DFT results

## perovskite KTaO3, (110) film at -2% biaxial strain, space group Cmmm, pseudocubic axes a ≤ b
LDA results
remark: not checked against measurements; functionals disagree on whether it's polar; the soft mode is very sensitive to the pseudopotentials
polarization estimated from nominal ionic charges: 0.0 μC/cm2

## AlH3(N(CH3)3) adsorbed on Al/Co-terminated CoAl(110) precovered with 3.3 PF3 per nm², 0.91 nm² cell
r2SCAN+rVV10//rev-vdW-DF2 results
remark: the same calculation in rev-vdW-DF2 missed its lab check on clean surfaces; the slab's lower magnetic state isn't used
binding energy to the surface (negative if bound): -3.91 eV

## monoclinic ZrO2 (space group P21/c), C on O's site next to Si on Zr's site, charge +3, at a 3-fold site of O, C1 symmetry, local vibrational mode: the highest of 3, mainly a stretch of O-C
PBEsol at r2SCAN's lattice results
remark: its lab check passed, but had no case like this
harmonic vibrational frequency: 1249 cm-1

## Si(100) slab with F surface coverage of 13.5 atoms per square nanometre, built from the bare p(2×2) surface with buckled dimers, reaction HF(g) → F(surface) + 1/2 H2(g), surface unit cell of 1.18 nm²
RPBE//r2SCAN+rVV10 results
remark: r2SCAN+rVV10 missed its lab check on metals; a rebuilt layer, which a real surface needn't reach
mean reaction energy between zero coverage and this coverage: -1.35 eV

## amorphous In-Ga-Zn oxide (In:Ga:Zn = 1:3:6), O atom (bonded to 1 In and 3 Zn at 1.98 to 2.14 Å), defect-free, quenched sample 5
HSE06 on r2SCAN geometries results
remark: such values missed their lab check; a learned potential made the glass
C_Q(¹⁷O): -3.73 MHz

## hydroxylated monoclinic HfO2(001), with 7.6 bridging OH per nm², F atom (in F5Mo; bonded to Mo; accepting an H bond from O; one of 4 alike) of reacted MoF6 (split into F5MoO (with O from the slab, on Hf) and F (on Hf)), coverage 0.95 per nm²
PBEsol ΔSCF on r2SCAN+rVV10 geometries results
remark: its lab check passed, but had no case like this; other products may be lower
F 1s binding energy (referenced to the vacuum level of the adsorbate-free surface, calibrated to one measured line): 690.64 eV

## MoS$_{2}$, recoiling S atom, 2H stacking, CN = 3 (Mo), 150-atom cell, 0 K, cell parameters from r2SCAN+rVV10, launched about 3° from a bond line but away from the bonded atom, 98° off the nearest bond, 133° to c, miss distance 0.2 Å from the S atom 4.8 Å in front
r2SCAN molecular dynamics results
remark: not checked against measurements
displacement threshold T$_{d}$ for residual damage of any type: 8.69 eV
minimum recoil energy to create a vacancy–interstitial pair of either the recoiling atom or another atom: 8.69 eV

## rutile GeO2 (P42/mnm) with Nb on 6.25% of the Ge sites (2.2×10²¹ cm⁻³), periodic array of neutral dopants, at the undoped r2SCAN lattice, no spin-orbit coupling
LAK on r2SCAN geometries results
remark: not checked against measurements
fraction of the conduction band edge state on niobium: 0.6 %
conduction-band-edge spin splitting ΔE$_{c}$ (minority − majority): 0.011 eV